- h-BN (P63/mmc), vacancy of N, at the measured lattice, charge 0, spin 1/2, about Cs symmetry, nucleus: N with 3 B at 1.44 to 1.45 Å, 3.12 Å from the atom with the most spin: r2SCAN on HSE06 geometries ¹⁴N nuclear quadrupole coupling constant -0.04 MHz, site spin magnetisation (Voronoi-cell integration) 0.018 electrons
- Ru(0001)/β-Si3N4(0001) CSL heterointerface containing Mo, interfacial solute density of one atom per 1.58 nm², 25:3 surface cells in coincidence at 30°, Si3N4 side strained by 2.6% and 2.6%: r2SCAN (remark: this method missed its lab check; an idealized interface, with no sites tried inside the Si3N4; may not be fully relaxed; includes a transfer of charge that parted faces wouldn't have) change in ideal work of separation per segregant atom, Rice-Wang thermodynamic model, segregant on the Si3N4 fracture surface (negative if embrittling) 2.49 eV, segregation-induced change in W_sep per unit area (solute staying on the Si3N4 fracture surface) 0.25 J/m2
- pristine W(110), surface W atom (bonded to 10 W, and to Cl of the adsorbate; level with the adsorbate-free surface's top heavy atom; one of 3 alike) beside intact adsorbed SiHCl3, surface coverage 0.88 nm⁻²: r2SCAN on r2SCAN+rVV10 geometries (remark: at best metastable, as a reacted form is lower) Bader charge on W in the ground state 0.04 e, Bader charge on W in the core-hole state, including the charge of the hole -0.54 e
- Co/Si-terminated CoSi2(110) with adsorbed SiClF2: optB88-vdW//rev-vdW-DF2 (remark: the same calculation in rev-vdW-DF2 missed its lab check) formation energy (gas-phase reference states: HF, SiH4, HCl, H2) -4.36 eV
- hydroxylated m-HfO2(-111) with terminal and bridging OH coverages of 2.3 and 2.3 nm⁻², O atom (bonded to H and C; donating an H bond to O) of intact adsorbed EtCOOH, surface coverage 0.76 nm⁻²: PBEsol ΔSCF on r2SCAN+rVV10 geometries (remark: not checked against measurements; at best metastable, as a reacted form is lower) core-level O 1s binding-energy shift (relative to O bonded to H and C in gaseous EtCOOH) -1.86 eV
- CH2C(C)CH* + O* → CH2C(C)C* + OH* on Ru(0001): r2SCAN+rVV10//rev-vdW-DF2 (remark: not checked against measurements) energy change of the surface reaction, each species adsorbed on its own 0.94 eV
- surface reaction BO_ad → B_ad + O_ad on the Al termination of γ-TiAl(110): r2SCAN+rVV10//rev-vdW-DF2 (remark: the same calculation in rev-vdW-DF2 missed its lab check; the slab's lower magnetic state isn't used) activation energy from the adsorbed reactant 0.97 eV
- amorphous Al2O3 with a surface OH density of 7.2 nm⁻², surface O atom (bonded to 2 H and Al; donating an H bond to I; 0.1 Å below the adsorbate-free surface's top heavy atom) beside reacted HI (split into I (with no bond to the surface) and H (on O)), surface coverage 0.90 nm⁻²: r2SCAN+rVV10 (remark: one small patch, and a learned potential made the glass; the surface is metastable, as it has a lower form; other products may be lower) shortest O–H bond length 0.97 Å, largest bond length d(O–H) 1.01 Å, bond distance R(O–Al) 1.89 Å, H···I distance of the donated hydrogen bond 2.27 Å
- CaRh2Ge2 (I4/mmm): PBEsol (remark: not checked against measurements) (ħω_p,a)² 14.1 eV², squared Drude plasma frequency (ħω_p)² along c 27.3 eV²
- the reaction Al(C2H5)2(acac)* → Al(C2H5)(acac)* + C2H5* on Al/Sc-terminated Al3Sc(111), acac: acetylacetonate: optB88-vdW//rev-vdW-DF2 (remark: this method puts whole depositions too far uphill) energy change of the surface reaction, each species adsorbed on its own -0.19 eV
- 4H-CSi, substitutional vanadium impurity at the Si site, at a cubic (k) Si lattice site, total spin moment 0 μB in the +1 charge state and 1 μB in the 0 charge state: r2SCAN ΔQ (+1/0) 0.57 amu^½ Å, largest atom displacement on changing charge state, +1/0 0.05 Å
- gaseous TaH2F3, name: trifluorodihydridotantalum: B2GP-PLYP-D3(BJ)//ωB97X-D3(BJ) (remark: not checked against measurements) vertical IP 11.89 eV, adiabatic ionization energy (rearranged cation) 8.95 eV, vertical first electron affinity 0.47 eV, adiabatic electron affinity (AEA) 1.28 eV, negative-ion vertical detachment energy 2.27 eV
- single Cu atom on free-standing graphene with a single C vacancy (biaxial tension, 6%), in its adsorbed configuration: r2SCAN+rVV10 q_Bader(Cu) 0.68 e, m_Hirshfeld(Cu) 0.81 μ_B, net spin magnetization 3 μ_B, shortest Cu-C distance 1.87 Å
- Ca4In2N (I41/amd), r2SCAN structure: r2SCAN + Boltzmann transport with a constant relaxation time (remark: this method missed its lab check on Hall coefficients for a constant mean free path; so anisotropic that a polycrystal's value can lie far from the mean) ordinary Hall coefficient for B ∥ a and ω_cτ ≪ 1 at 295 K (R_H < 0 for electrons) 13.1 ×10⁻¹⁰ m³/C, low-field ordinary R_H (295 K, H ∥ c) 3.42 ×10⁻¹⁰ m³/C, direction-averaged ordinary low-field Hall coefficient R_H at 295 K (negative for electrons) 9.84 ×10⁻¹⁰ m³/C
- amorphous In-Ga-Zn oxide (In:Ga:Zn = 3:1:1), In atom (neighbours O at 2.08, 2.10, 2.11, 2.16, 2.29 and 2.58 Å; nearest metal Zn at 2.92 Å; 4.84 Å from the defect) at an O vacancy (charge +1; the missing O was bonded to 3 In; nearest metals In at 1.9 Å, In at 2.1 Å, In at 2.7 Å, Zn at 3.2 Å and In at 3.6 Å): LAK on r2SCAN geometries (remark: a learned potential made the glass; this form is never the stable one in HSE06) integrated s spin density within the atom's PAW sphere 0.001 electrons, p-projected spin density integrated over the atomic PAW sphere 0.002 electrons, on-site d spin population (PAW sphere) 0.001 electrons
- Ta((CH3)3CN)(N(CH3)2)3 + NH3 → Ta((CH3)3CNH)(N(CH3)2)3(NH2) (addition, gas phase): ωB97M-V//ωB97X-D3(BJ) (remark: not checked against measurements) H(products) − H(reactants) at 298 K -48.1 kJ mol⁻¹, Gibbs free energy change for the reaction at 100 °C and 1 bar 10.8 kJ mol⁻¹, Gibbs free energy change for the reaction at 200 °C and 1 bar 25.9 kJ mol⁻¹, Gibbs free energy change for the reaction at 300 °C and 1 bar 40.7 kJ mol⁻¹, Gibbs free energy change for the reaction at 400 °C and 1 bar 55.2 kJ mol⁻¹
- zinc blende AsGa, F_i: HSE06 (remark: a lower state may be missing; this method missed its lab check) most positive thermodynamically stable charge state 1 e, lowest thermodynamically stable charge state -1 e
- gaseous Al(GeH3)Cl2, name: dichloro(germyl)aluminium: ωB97X-D3(BJ) Hirshfeld charge q(Al) 0.45 e, Hirshfeld charge on the germyl ligand -0.04 e, Hirshfeld net atomic charge on each chlorine -0.20 e
- cubic Au (No. 225), Ti_Au at the (111) intrinsic stacking fault: r2SCAN (remark: not checked against measurements) segregation energy at the site closest to the fault plane (negative = bound) 0.083 eV, minimum segregation energy among sites near the fault, negative if attractive 0.010 eV
- dissociation of adsorbed H2O into adsorbed OH and H on Si/Ti-terminated C54 TiSi2(131) (a < b < c setting): optB88-vdW//rev-vdW-DF2 (remark: not checked against measurements) energy change of the surface reaction, each species adsorbed on its own -0.69 eV
- gas-phase reaction In(nPr)Cl2 → InHCl2 + propene: PBE0-D3(BJ) absolute value of the TS imaginary frequency 947 1/cm, r‡(C···H), breaking 1.699 Å, r‡(In···C), breaking 2.262 Å, d(In-H) of the forming bond in the transition state 1.859 Å
- In-Zn-O in the amorphous phase (In:Zn at. ratio 1:1), O atom (bonded to 2 In and 2 Zn; 2.89 Å from the defect) at an O vacancy (charge 0; the missing O was bonded to 1 In and 3 Zn; nearest metals Zn at 1.4 Å, Zn at 1.8 Å, Zn at 1.9 Å, In at 2.3 Å and Zn at 3.0 Å): HSE06 on r2SCAN geometries (remark: such values missed their lab check; a learned potential made the glass) electric quadrupole coupling constant C_Q of the O-17 nucleus -2.39 MHz
- Fe substituting for W in free-standing monolayer 2H-WSe2: HSE06 (remark: such sites, shapes and spins missed their lab check) d_min(Fe–Se) in charge state +1 2.46 Å, Bader partial charge on the Fe atom, cell charge +1 0.88 e, d_min(Fe–Se) in charge state -1 2.55 Å, Bader partial charge on the Fe atom, cell charge -1 1.04 e, net magnetic moment from spin at q = -2 4 μ_B, d_min(Fe–Se) in charge state -2 2.54 Å
- one Zn atom on free-standing monolayer 1H-MoSe2 with a vacancy of one Mo and three of its Se neighbours (cut from the upper face), where it lands from above, in a periodic sheet of 77 atoms: HSE06+rVV10 on r2SCAN+rVV10 geometries HOMO energy relative to the vacuum level on the atom's side -5.75 eV, E_LUMO − E_vac (atom side) -4.68 eV